Calculated properties

monoclinic K<sub>2</sub>LiPaO<sub>4</sub> (space group P2/m) | r²SCAN | average volume per atom 15.4 Å³/atom
tetragonal GdAmV<sub>2</sub>O<sub>8</sub> (space group I-4m2) | r²SCAN | average volume per atom 14.0 Å³/atom
orthorhombic Mg<sub>3</sub>Zr<sub>5</sub> (space group Pmm2) | r²SCAN | average volume per atom 23.0 Å³/atom
CaPtZn (space group Pnma) | r²SCAN | average volume per atom 19.6 Å³/atom
La2Ni9Ge (space group Cmmm) | r²SCAN | average volume per atom 14.2 Å³/atom
K2TcI4Br2 (space group C2/m) | r2SCAN+rVV10 | average volume per atom 35.4 Å³/atom
orthorhombic CsI<sub>5</sub> (space group Cmcm) | r2SCAN+rVV10 | average volume per atom 46.3 Å³/atom
tetragonal Fe<sub>2</sub>VGa (space group P4/mmm) | r²SCAN | average volume per atom 12.2 Å³/atom
KCuMnCl6 (space group C2) | r2SCAN+U+rVV10 | average volume per atom 25.8 Å³/atom
monoclinic Li<sub>2</sub>MnCrSe<sub>4</sub> (space group P2/m) | r²SCAN | average volume per atom 18.8 Å³/atom
C16H10CuN12 (space group P-1) | r2SCAN+rVV10 | average volume per atom 10.4 Å³/atom
monoclinic Cs<sub>2</sub>Ce<sub>2</sub>PaSe<sub>6</sub> (space group C2/m) | r2SCAN+rVV10 | average volume per atom 37.2 Å³/atom